{"formula": "surface reaction MoI₂(ads) + H(ads) → MoI(ads) + HI(ads) on Mo(321)", "xc": "rev-vdW-DF2", "remark": "this method missed its lab check; no saddle, and the path may rise further; the top lies below the separated reactants or products", "energy of the proposed path's top above the separately adsorbed reactants [eV]": 2.06}
{"formula": "SrTiO₃ perovskite", "case": "(001) film at +1% biaxial strain, space group Ima2, pseudocubic axes a ≤ b", "xc": "r2SCAN+rVV10", "remark": "this method missed its lab check; the cell is polar, so this may be a frozen ferroelectric's response; r2SCAN+rVV10 missed a lab check of how strain shifts anatase's soft mode; omits the quantum motion that keeps real SrTiO3 non-polar", "soft-mode frequency along a [cm-1]": 33, "soft-mode frequency along b [cm-1]": 33, "soft-mode frequency along c [cm-1]": 53, "soft-mode share of the ionic permittivity along a": 0.32, "soft-mode share of the ionic permittivity along b": 0.33, "soft-mode share of the ionic permittivity along c": 0.12}
{"formula": "Mo2N", "sg": "I41/amd", "case": "interstitial Au", "xc": "r²SCAN", "remark": "not checked against measurements; the host's order may not be its lowest; the perfect host can distort, which makes this less sure; a lower, rearranged form of the interstitial may be missing", "solution energy (against bulk Au) [eV]": 5.64}
{"formula": "amorphous SiO2 with 4.1 OH per nm²", "case": "reaction OH* + EtOH → OEt* + H2O (EtOH = ethanol), 1.45 nm² cell", "xc": "optB88-vdW//r2SCAN+rVV10", "remark": "not checked against measurements; one patch of a glass that a learned potential made; the gaseous product is hardly bound there; the slab has a lower form", "reaction energy (from the separated reactants to the adsorbed products) [eV]": -0.25}
{"formula": "NH adsorbed on β-Si3N4(0001) with 6.0 NH2 and 6.0 NH per nm²", "case": "molecularly adsorbed at 0.67 per nm²", "xc": "ωB97M-V//r2SCAN+rVV10", "remark": "not checked against measurements; at best metastable, as a reacted form is lower in r2SCAN+rVV10", "adsorption energy (negative if bound) [eV]": -1.24}
{"formula": "orthorhombic Al₂Ba₃Sn₂", "sg": "Immm", "case": "r²SCAN geometry, a < b < c setting", "xc": "r2SCAN + SOC + Boltzmann transport with a constant relaxation time", "remark": "the same calculation in r2SCAN missed its lab check on Hall coefficients for a constant mean free path; the mean Hall coefficient's sign depends on the scattering that is assumed; so anisotropic that a polycrystal's value can lie far from the mean", "ordinary weak-field Hall coefficient at 295 K (negative if electron-like) (field along a) [×10⁻¹⁰ m³/C]": 26.5, "ordinary weak-field Hall coefficient at 295 K (negative if electron-like) (field along b) [×10⁻¹⁰ m³/C]": -13.1, "ordinary weak-field Hall coefficient at 295 K (negative if electron-like) (field along c) [×10⁻¹⁰ m³/C]": 6.57, "ordinary weak-field Hall coefficient at 295 K (negative if electron-like) (averaged over directions) [×10⁻¹⁰ m³/C]": 6.66}
{"formula": "an isolated pair of neutral Cr and Lu atoms", "case": "lowest electronic state found, relative to the separate atoms", "xc": "scalar-relativistic Hartree-Fock", "remark": "not checked against measurements", "interaction energy (1.3 Å apart) [eV]": 36.66, "interaction energy (1.4 Å apart) [eV]": 24.84, "interaction energy (1.5 Å apart) [eV]": 17.34, "interaction energy (1.6 Å apart) [eV]": 12.38, "interaction energy (1.8 Å apart) [eV]": 6.524, "interaction energy (2 Å apart) [eV]": 3.649}
{"formula": "polar o-ZrO₂ with 6.25% of the cations replaced by La and 1.56% of the O sites left vacant as compensation", "case": "(111) film, -1% biaxial strain, Zr₃₀La₂O₆₃ SQS cell, single domain, axis 1 = long axis, axis 3 ∥ P (fluorite reference)", "xc": "r2SCAN+rVV10", "remark": "not checked against measurements", "piezoelectric constant e33 [C/m²]": -1.84, "piezoelectric constant e31 [C/m²]": -1.37, "piezoelectric constant e32 [C/m²]": -1.93, "piezoelectric constant e15 [C/m²]": -0.29, "piezoelectric constant e24 [C/m²]": 0.70}
{"formula": "bare Si(100), with buckled dimers (p(2×2))", "case": "Cl atom (in Cl2Nb; bonded to Nb; one of 2 alike) of reacted NbCl5 (split into Cl2Nb (on Si) and 3 × Cl (on Si)), coverage 0.85 per nm²", "xc": "PBEsol ΔSCF on r2SCAN+rVV10 geometries", "remark": "its lab check passed, but had no case like this; other products may be lower; less sure, as electrons probably drifted into a level that the hole pulls down", "core-level Cl 2p3/2 binding energy (from the vacuum level of the adsorbate-free surface, calibrated to one measured line) [eV]": 203.78}
{"formula": "CH₂OH adsorbate on Si-terminated RhSi(011) with the MnP structure (lattice axes b < a < c)", "xc": "rev-vdW-DF2", "remark": "this method missed its lab check", "formation energy (against CH4(g), H2O(g) and H2(g)) [eV]": 0.87}
{"formula": "clean (111) facet of Cu", "case": "reaction C4H10N* → C4H9N + H* at a full inhibitor layer of butylamine (bound by BuNH2 → C4H10N* + ½ H2; 6.1 per nm²), 1.48 nm² supercell", "xc": "transition-state theory on optB88-vdW//r2SCAN+rVV10", "remark": "r2SCAN+rVV10 missed its lab check on layers' densities and losses", "Arrhenius activation energy of the forward reaction (250 °C) [eV]": 1.03, "log10 of the rate constant of the forward reaction in s⁻¹ (250 °C)": 3.5, "log10 of the reverse rate constant in s⁻¹ (250 °C)": 7.8, "Arrhenius activation energy of desorption of the gaseous product (250 °C) [eV]": 0.88, "log10 of the rate constant of desorption of the gaseous product in s⁻¹ (250 °C)": 9.7}
{"formula": "amorphous InGaZnO4 of low density (5.53 g/cm³)", "case": "Ga atom (neighbours O at 1.80, 1.91, 1.94 and 1.95 Å; nearest metal Zn at 2.79 Å; 2.25 Å from the defect) at an O vacancy holding two H (charge +1; as two H on metals; the missing O was bonded to 2 In, 1 Ga and 1 Zn; nearest metals Ga at 1.7 Å, Zn at 2.0 Å, In at 2.6 Å, In at 2.9 Å and Ga at 3.1 Å)", "xc": "HSE06 on r2SCAN geometries", "remark": "a learned potential made the glass; the structure isn't a minimum in HSE06; this method's Ga and In couplings were 30 to 70% too small in two measured radicals; the isotropic part lacks core polarization; this form is never the stable one in HSE06", "isotropic ⁶⁹Ga hyperfine coupling [MHz]": -76.1, "principal ⁶⁹Ga hyperfine value (smallest in size) [MHz]": -61.9, "principal ⁶⁹Ga hyperfine value (middle in size) [MHz]": -82.6, "principal ⁶⁹Ga hyperfine value (largest in size) [MHz]": -83.9}
{"formula": "gas-phase reaction SbH2(OH) → SbH + H2O", "xc": "PBE0-D3(BJ)", "magnitude of the transition state's imaginary frequency [cm-1]": 1503, "Sb-H distance in the transition state (breaking bond) [Å]": 1.813, "Sb-O distance in the transition state (breaking bond) [Å]": 2.198, "O-H distance in the transition state (forming bond) [Å]": 1.359}
{"formula": "CH4 adsorbed on Si-terminated Mo3Si(110)", "xc": "optB88-vdW//rev-vdW-DF2", "remark": "the same calculation in rev-vdW-DF2 missed its lab check", "adsorption energy (negative if bound) [eV]": -0.18}
{"formula": "SiH₃SiH₂ on acac-precovered Ru(0001) (1.9 acac/nm²)", "case": "1.59 nm² cell, acac: acetylacetonate", "xc": "RPBE//rev-vdW-DF2", "remark": "the same calculation in rev-vdW-DF2 missed its lab check on clean surfaces; an adsorbate has partly split; an adsorbed state may be short-lived; the clean surface's cell may differ in width", "change in adsorption energy from the clean surface (positive if weaker) [eV]": 0.45}
{"formula": "the gas-phase dissociative ionization e⁻ + SiH3CH2SiH2Me → CH3SiH2CH2SiH2⁺ (rearranged) + H + 2 e⁻", "case": "parent molecule: 1,3-disilabutane", "xc": "ωB97M-V//ωB97X-D3(BJ)", "remark": "not checked against measurements", "thermochemical threshold energy at 0 K [eV]": 10.09}
{"formula": "interstitial H near the interface of orthorhombic Hf0.5Zr0.5O2(100) on amorphous SiO2", "case": "1.4 Å into the amorphous SiO2 from interface 2, bonded to 1 O at charge +1, bonded to 1 Hf + 1 Zr at charge -1, Fermi level at the VBM of orthorhombic Hf0.5Zr0.5O2, against H2 molecules", "xc": "HISS", "remark": "one site in one model; its depth differs with its charge; not checked against measurements", "formation energy (charge -1) [eV]": 6.08}
{"formula": "polar o-Hf₀.₅Zr₀.₅O₂ with 3.12% of the cations replaced by Be and 1.56% of the O sites left vacant as compensation", "case": "(001) film, 0% biaxial strain, one Zr₁₆Hf₁₅BeO₆₃ SQS", "xc": "r2SCAN+rVV10", "density [g/cm³]": 7.970, "effective polar phonon frequency [cm-1]": 309}
{"formula": "Si-terminated C49-TiSi₂(021) slab (cell edges a < c < b) with adsorbed CH₂", "xc": "r2SCAN+rVV10//rev-vdW-DF2", "remark": "the same calculation in rev-vdW-DF2 missed its lab check", "formation energy (against CH4(g) and H2(g)) [eV]": 0.61}
{"formula": "amorphous oxide with a metal composition of In:Ga:Zn = 1:1:2", "case": "In atom (neighbours O at 2.10, 2.14, 2.19, 2.20, 2.22 and 2.30 Å; nearest metal Zn at 2.96 Å), undefected host, quenched structure no. 1", "xc": "r²SCAN", "remark": "not checked against measurements; a learned potential made the glass", "initial-state In 1s binding-energy shift (relative to its element's mean in the defect-free film) [eV]": -0.27}
{"formula": "anatase titanium dioxide", "sg": "I4₁/amd", "case": "gallium at an interstitial site, in the lowest-lying minimum on its diffusion path", "xc": "HSE06", "remark": "not checked against measurements", "relaxation volume (charge +3, Fermi level at the valence band top) [Å³]": 11.8, "relaxation volume (charge +3, Fermi level at the conduction band bottom) [Å³]": 11.2}
{"formula": "decomposition of surface-bound IrI₂ to surface-bound IrI and iodine adatom on Ir(111)", "xc": "optB88-vdW//rev-vdW-DF2", "remark": "this method puts whole depositions too far uphill", "reaction energy (each species adsorbed separately) [eV]": -0.11}
{"formula": "oxygen vacancy (V_O) in amorphous indium gallium zinc oxide with In:Ga:Zn = 1:3:2", "case": "structure 1, 168 atoms per cell, E_F = E_C, μ = ½E(O₂)", "xc": "HSE06 (relaxed in HSE06)", "remark": "a learned potential made the glass; not checked against measurements; corrected for the glass's own relaxation", "lowest formation energy plus long-range migration barrier (charge +2) [eV]": 4.40}
{"formula": "gallium ad-atom on a free-standing GaSe sheet one layer thick", "xc": "rev-vdW-DF2", "most stable charge with Fermi level in mid gap [e]": 1}
{"formula": "polar orthorhombic (Pca21) ZrO2 with Mn on 9.38% of the cation sites and compensating vacancies on 4.69% of the O sites", "case": "stress-free, one quasi-random Zr29Mn3O61 cell", "xc": "r2SCAN+rVV10", "remark": "a more distorted form of the stress-free polar phase is lower", "density [g/cm³]": 5.814, "effective polar phonon frequency [cm-1]": 282}
{"formula": "amorphous HfO₂ with 6.7 OH per 100 Å² of surface", "case": "reaction [C4H9S]* + Hf(NEtMe)4 → NEtMe* + [C4H9S]Hf(NEtMe)3 (Hf(NEtMe)4 = tetrakis(ethylmethylamido)hafnium) at a full inhibitor layer of butanethiol (bound by BuSH + OH* → C4H9S* + H2O; 3.3 per nm²), 1.19 nm² supercell", "xc": "optB88-vdW//r2SCAN+rVV10", "remark": "not checked against measurements; one patch of a glass that a learned potential made", "reaction energy (from the separated reactants to the adsorbed products) [eV]": -0.80, "reaction energy (from the separated reactants to the separated products) [eV]": 0.18}
{"formula": "single Mg atom on free-standing graphene with a six-atom vacancy (one ring removed) whose 6 edge atoms are substituted by N", "xc": "RPBE on r2SCAN+rVV10 geometries", "remark": "the same calculation in r2SCAN+rVV10 missed its lab check", "binding energy (at its deepest site, against the free atom, positive if bound) [eV]": 3.53, "energy relative to an adatom on the pristine sheet (at its deepest site) [eV]": -3.59}
{"formula": "reaction of adsorbed cyclo[C(CH₂)CHCHCHCH] with adsorbed O to adsorbed cyclo[C(CH)CHCHCHCH] and OH on Rh(211)", "xc": "RPBE//rev-vdW-DF2", "activation barrier from the separately adsorbed reactants [eV]": 1.37}
{"formula": "cubic boron nitride", "sg": "F-43m", "case": "hydrogen at an interstitial site complexed with hydrogen at an interstitial site, most favourable atomic arrangement for each defect charge", "xc": "DD-r2SCAN", "remark": "the pair may not be bound; not checked against measurements", "lowest principal value of the elastic dipole (positive if it expands the crystal) (charge +2, Fermi level at the valence band top) [eV]": 11.4, "middle principal value of the elastic dipole (positive if it expands the crystal) (charge +2, Fermi level at the valence band top) [eV]": 21.7, "highest principal value of the elastic dipole (positive if it expands the crystal) (charge +2, Fermi level at the valence band top) [eV]": 28.9}
{"formula": "pristine TiN(100)", "case": "intact adsorbed AlMe3, at a coverage of 0.86/nm²", "xc": "r2SCAN on r2SCAN+rVV10 geometries", "work function with the adsorbate [eV]": 3.03}
{"formula": "bare wurtzite ZnO(10-10)", "case": "ordered monolayer of the thiol C8H18S (R-SH → RS* + H*, R = octyl, H* on a surface anion), surface density 3.98 molecules per nm², 2 in each cell", "xc": "r2SCAN+rVV10 on rev-vdW-DF2 geometries", "remark": "this kind of calculation missed its lab check; such changes were mostly too negative", "change in work function on coating (the step in the vacuum level, with no band bending) [eV]": -0.68}
{"formula": "interstitial H in amorphous In-Ga-Zn oxide (In:Ga:Zn = 10:1:1)", "case": "177-atom sample no. 2", "xc": "HISS", "remark": "a learned potential made the glass; not checked against measurements", "transition level below conduction band (+1/-1, between each charge's most stable site, counting only the hydride at -1) [eV]": -0.89, "transition level below conduction band (+1/-1, between each charge's most stable site) [eV]": -0.89}